Computed values

Nb on Al's site in alpha-AlF3 (space group R-3c) (in the growth that favours it most, with chemical potentials relative to the elements of -1.12 eV for Nb and -4.14 eV for Al) was studied in r2SCAN with HSE06 band edges (remark: an unsure finite-size correction; not checked against measurements), where its formation energy at the VBM for charge state +2 equals -8.52 eV.